First-principles data

## a Si vacancy with added H near the interface of SiO2 on the polar faces of 4H-SiC, 0.7 Å into the 4H-SiC from interface 1, the Si face, (0001), of 4H-SiC against SiO2
hybrid DFT (HSE06) results
remark: one site in one model; the passivant doesn't stay bonded at the defect; the defect moves or rebonds away from this site; its depth differs with its charge; this method missed its lab check
C1̄3 Fermi contact hyperfine constant A_iso of the most spin-polarized atom, charge state +2: 103.2 MHz